Calculated properties

a free-standing (110) film of 8 cation layers cut from tetragonal (P42/nmc) ZrO2 (indexed on a 3.6 × 3.6 × 5.2 Å cell, with 2 H2O taken up on each face per 26 Å² cell) was studied in r²SCAN+rVV10 (remark: not checked against measurements), where its avg. M–OH bond length (surface OH, bound to 2 cations) equals 2.23 angstrom and its average Bader charge on surface OH groups coordinated to 2 metal atoms equals -0.69 e.
a slab model of the monoclinic Hf0.5Zr0.5O2 (-111) surface (P21/c, free-standing, 5 cation layers) (cations ordered in alternating Hf and Zr planes, 1 HF per surface, in-plane cell area 44 Å²) was studied in r²SCAN+rVV10 (remark: not checked against measurements; sensitive to the arrangement of H), where its average cation–OH bond length for OH coordinated to 2 cations on the lower-vacuum-level face equals 2.18 angstrom and its mean net charge per OH from Bader analysis (bound to 2 cations, lower-vacuum-level face) equals -0.68 e.
a vacuum-separated HfO2 (100) slab containing 6 cation planes and constructed from the non-centrosymmetric orthorhombic structure (space group Pca2_1) (top and bottom surfaces each with 1 adsorbed NH3 per 25 Å² cell, polar direction c) was studied in r²SCAN+rVV10 (remark: not checked against measurements; sensitive to the arrangement of H), where its average bond length d of OH with 2 cation neighbors on the higher-vacuum-level side equals 2.14 angstrom and its average Bader charge of OH bridging 2 cations on the termination with the higher vacuum level equals -0.70 e.